L10 CoPt (P4/mmm), Mn substituting for Pt, 6.25% Mn
functional: DFT-r2SCAN
a: 2.670 angstrom
lattice parameter c: 3.734 angstrom
mean distance between the dopant and its 12 nearest neighbours: 2.644 angstrom
volume change per atom: -0.207 %

anticotunnite Li₂O
functional: DFT-PBEsol
a: 5.066 angstrom
b-axis length: 3.093 angstrom
lattice parameter c: 5.835 angstrom

CoScBN (P4/nmm), substitutional In on the Sc site, substitution level 1/8
functional: DFT-r2SCAN
a: 3.330 angstrom
lattice parameter c: 7.222 angstrom
mean distance between the dopant and its 5 nearest neighbours: 2.424 angstrom
volume change per atom: 0.953 %

Al₃V₂ (C2/m), substitutional Ge on the Al site (14-fold site), x_Ge = 5.56%
functional: DFT-r2SCAN
a: 9.109 angstrom
b-axis length: 3.390 angstrom
lattice parameter c: 6.404 angstrom
mean distance between the dopant and its 14 nearest neighbours: 2.856 angstrom
volume change per atom: -0.257 %

BiLa₃O (R-3m), substitutional H on the O site, substitution level 1/9
functional: DFT-r2SCAN
a: 7.177 angstrom
lattice parameter c: 8.822 angstrom
mean distance between the dopant and its 6 nearest neighbours: 2.559 angstrom
volume change per atom: 0.555 %

ScSb₃Se₆ (Cm)
functional: r2SCAN+D3(BJ)
a: 6.891 angstrom
b-axis length: 3.979 angstrom
lattice parameter c: 19.35 angstrom

AcKSeTe (R3m), substitutional I on the Se site, substitution level 1/7
functional: DFT-r2SCAN
a: 4.716 angstrom
lattice parameter c: 23.87 angstrom
mean distance between the dopant and its 6 nearest neighbours: 3.505 angstrom
volume change per atom: 0.630 %

TaNiSi (R-3m), Al substituting for Si, 1 in 8
functional: DFT-r2SCAN
a: 3.883 angstrom
lattice parameter c: 20.87 angstrom
mean distance between the dopant and its 4 nearest neighbours: 2.409 angstrom
volume change per atom: 0.863 %

In₅NAs₄ (Imm2), substitutional Hg on the In site (next to 2 N), substitution level 1/15
functional: DFT-r2SCAN
a: 4.241 angstrom
b-axis length: 20.90 angstrom
lattice parameter c: 5.817 angstrom
mean distance between the dopant and its 2 nearest neighbours: 2.413 angstrom
volume change per atom: 1.612 %

Ba2CdReO6 (Fm-3m), K substituting for Ba, 1 in 8
functional: DFT-r2SCAN
a: 8.326 angstrom
mean distance between the dopant and its 12 nearest neighbours: 3.005 angstrom
volume change per atom: -0.482 %

MoOBr₄ (I4)
functional: r2SCAN+rVV10
a: 8.884 angstrom
lattice parameter c: 3.933 angstrom

Ga₄Ti₂Sc (I4/mmm)
functional: DFT-r2SCAN
a: 6.567 angstrom
lattice parameter c: 5.432 angstrom